| Crystal | Space group | Method | Volume [Å³ per atom] |
|---|---|---|---|
| Hf3Si | I-4, tetragonal | DFT-r2SCAN | 19.8 |